[r²SCAN with spin–orbit coupling] Pt2NiAl (I4/mmm): orbital moment μL of Ni for spins parallel to the c axis = 0.018 Bohr magnetons, Pt orbital moment for magnetization along the b axis = 0.030 Bohr magnetons, Ni orbital moment for magnetization along the b axis = 0.038 Bohr magnetons
[r²SCAN with spin–orbit coupling] Nb2MnAl3 (P63/mmc): orbital moment μL of Mn for spins parallel to the c axis = 0.020 Bohr magnetons, mL(Mn) with spins along the a direction = 0.030 Bohr magnetons
[r²SCAN with spin–orbit coupling] Cr2Ru2N (R-3m): local orbital moment on Cr with [0.50 1 −0.03] as the spin quantisation axis = 0.001 Bohr magnetons, local orbital moment on Ru with [0.50 1 −0.03] as the spin quantisation axis = 0.010 Bohr magnetons, orbital magnetic moment of chromium with spins along [241] = -0.008 Bohr magnetons, orbital magnetic moment of ruthenium with spins along [241] = 0.017 Bohr magnetons
[r²SCAN with spin–orbit coupling] AgMnTe2 (P2_1/m): local orbital moment on Ag with [1 0 0.71] as the spin quantisation axis = 0.001 Bohr magnetons, local orbital moment on Mn with [1 0 0.71] as the spin quantisation axis = 0.048 Bohr magnetons, local orbital moment on Ag with [−0.62 0 1] as the spin quantisation axis = -0.003 Bohr magnetons, local orbital moment on Mn with [−0.62 0 1] as the spin quantisation axis = 0.036 Bohr magnetons
[r²SCAN with spin–orbit coupling] La3MnAlSe7 (P63): orbital moment μL of Mn for spins parallel to the c axis = 0.016 Bohr magnetons, mL(Mn) with spins along the a direction = 0.017 Bohr magnetons
[r²SCAN with spin–orbit coupling] Ti2Ni3Rh3 (Pmmm): Ti orbital moment for magnetization along the b axis = -0.004 Bohr magnetons
[r²SCAN with spin–orbit coupling] BaLaFeTiO6 (F-43m): orbital magnetic moment of iron with spins along [1 −1 1] = 0.016 Bohr magnetons, orbital magnetic moment of iron with spins along [110] = 0.016 Bohr magnetons
[r²SCAN with spin–orbit coupling] V2NiRh5 (I4/mmm): mL(Ni) with spins along the a direction = 0.029 Bohr magnetons
[r²SCAN with spin–orbit coupling] RhPd2Pt6 (C2/m): local orbital moment on Rh with [0.36 0 1] as the spin quantisation axis = 0.090 Bohr magnetons, local orbital moment on Pd with [0.36 0 1] as the spin quantisation axis = 0.027 Bohr magnetons, local orbital moment on Rh with [1 0 −0.11] as the spin quantisation axis = 0.040 Bohr magnetons, local orbital moment on Pd with [1 0 −0.11] as the spin quantisation axis = 0.004 Bohr magnetons
[r²SCAN with spin–orbit coupling] Mn2Pd5Pt (Pbam): Mn orbital moment for magnetization along the b axis = 0.013 Bohr magnetons, Pt orbital moment for magnetization along the b axis = 0.051 Bohr magnetons, mL(Mn) with spins along the a direction = 0.013 Bohr magnetons, mL(Pt) with spins along the a direction = 0.055 Bohr magnetons
[r²SCAN with spin–orbit coupling] MnZrTe4 (P2/m): local orbital moment on Mn with [1 0 0.56] as the spin quantisation axis = 0.069 Bohr magnetons, local orbital moment on Zr with [1 0 0.56] as the spin quantisation axis = 0.006 Bohr magnetons, Zr orbital moment for magnetization along the b axis = 0.010 Bohr magnetons
[r²SCAN with spin–orbit coupling] Zr2MnNi9 (P4/mmm): orbital moment μL of Mn for spins parallel to the c axis = 0.015 Bohr magnetons, mL(Mn) with spins along the a direction = 0.014 Bohr magnetons
[r²SCAN with spin–orbit coupling] Tl2MoF6 (P-3m1): orbital moment μL of Mo for spins parallel to the c axis = -0.062 Bohr magnetons, mL(Mo) with spins along the a direction = -0.143 Bohr magnetons
[r²SCAN with spin–orbit coupling] Hf3MnNi12 (P4/mmm): orbital moment μL of Mn for spins parallel to the c axis = 0.017 Bohr magnetons, mL(Mn) with spins along the a direction = 0.017 Bohr magnetons
[r²SCAN with spin–orbit coupling] La2Fe5Si4 (Fmmm): mL(La) with spins along the a direction = -0.001 Bohr magnetons, orbital moment μL of La for spins parallel to the c axis = 0.003 Bohr magnetons
[r²SCAN with spin–orbit coupling] Hf3FeRu4 (P4/mmm): orbital moment μL of Fe for spins parallel to the c axis = 0.065 Bohr magnetons, mL(Fe) with spins along the a direction = 0.075 Bohr magnetons
[r²SCAN with spin–orbit coupling] Na4Sc3CrO8 (R-3m): local orbital moment on Cr with [−0.07 −0.14 1] as the spin quantisation axis = -0.025 Bohr magnetons
[r²SCAN with spin–orbit coupling] LaMnRuSi2 (I-4m2): orbital moment μL of La for spins parallel to the c axis = 0.006 Bohr magnetons, orbital moment μL of Mn for spins parallel to the c axis = 0.022 Bohr magnetons, orbital moment μL of Ru for spins parallel to the c axis = 0.032 Bohr magnetons, mL(Mn) with spins along the a direction = 0.025 Bohr magnetons, mL(Ru) with spins along the a direction = 0.011 Bohr magnetons
[r²SCAN with spin–orbit coupling] TaMn2Pt9 (P4/mmm): orbital moment μL of Ta for spins parallel to the c axis = -0.008 Bohr magnetons, orbital moment μL of Mn for spins parallel to the c axis = 0.026 Bohr magnetons, mL(Ta) with spins along the a direction = -0.006 Bohr magnetons, mL(Mn) with spins along the a direction = 0.026 Bohr magnetons
[r²SCAN with spin–orbit coupling] HfCrSi (Pnma): mL(Si) with spins along the a direction = -0.002 Bohr magnetons, orbital moment μL of Hf for spins parallel to the c axis = -0.020 Bohr magnetons, orbital moment μL of Si for spins parallel to the c axis = 0.002 Bohr magnetons
[r²SCAN with spin–orbit coupling] NaMnAsO4 (Pnma): mL(Mn) with spins along the a direction = 0.001 Bohr magnetons, orbital moment μL of Mn for spins parallel to the c axis = 0.002 Bohr magnetons
[r²SCAN with spin–orbit coupling] LaV2Fe9 (R-3m): mL(La) with spins along the a direction = -0.011 Bohr magnetons
[r²SCAN with spin–orbit coupling] Mn2FeZn (P4mm): orbital moment μL of Fe for spins parallel to the c axis = 0.048 Bohr magnetons, orbital moment μL of Zn for spins parallel to the c axis = -0.002 Bohr magnetons, mL(Fe) with spins along the a direction = 0.054 Bohr magnetons, mL(Zn) with spins along the a direction = -0.003 Bohr magnetons
[r²SCAN with spin–orbit coupling] CoNiB (Fmmm): Co orbital moment for magnetization along the b axis = 0.058 Bohr magnetons, orbital moment μL of Co for spins parallel to the c axis = 0.035 Bohr magnetons